First-principles data

DFT (r2SCAN) predicts that tetragonal RhPd4Cu5 (No. 123) has a N(E_F) of 0.58 per eV per atom. DFT (r2SCAN) predicts that tetragonal LaCu2Al2 (No. 139) has a N(E_F) of 0.56 per eV per atom. DFT (r2SCAN) gives ScRh2Sb (I4/mmm) a N(E_F) of 0.37 per eV per atom. DFT (r2SCAN) gives monoclinic Sr3AgAl3 (No. 12) a N(E_F) of 0.70 per eV per atom. DFT (r2SCAN) predicts that Ti8Mo2Fe (C2/m) has a N(E_F) of 0.92 per eV per atom. DFT (r2SCAN) predicts that orthorhombic Sr2Au4In3 (No. 64) has a N(E_F) of 0.36 per eV per atom. DFT (r2SCAN) predicts that orthorhombic CoNiPt2 (No. 65) has a N(E_F) of 0.70 per eV per atom. DFT (r2SCAN) gives PdAl4Ge (I41/amd) a N(E_F) of 0.21 per eV per atom. DFT (r2SCAN) predicts that tetragonal Hf8Rh3Ag (No. 123) has a N(E_F) of 0.61 per eV per atom. DFT (r2SCAN) gives low-temperature phase MnBi (P63/mmc) a N(E_F) of 0.38 per eV per atom. r2SCAN+rVV10 predicts that monoclinic AuAlBr5 (No. 15) has a N(E_F) of 0.056 per eV per atom. DFT (r2SCAN) predicts that monoclinic Sr2YPtO6 (No. 14) has a N(E_F) of 0.46 per eV per atom. DFT (r2SCAN) predicts that Mg2Pd8Sn (C2/m) has a N(E_F) of 0.33 per eV per atom. r2SCAN+rVV10 predicts that orthorhombic AgBiGeTe3 (No. 44) has a N(E_F) of 0.033 per eV per atom. DFT (r2SCAN) gives cubic Sr3Ru4Ge4 (No. 217) a N(E_F) of 0.37 per eV per atom. DFT (r2SCAN) gives orthorhombic ordered Mg0.625Zn0.375 (No. 65) a N(E_F) of 0.32 per eV per atom.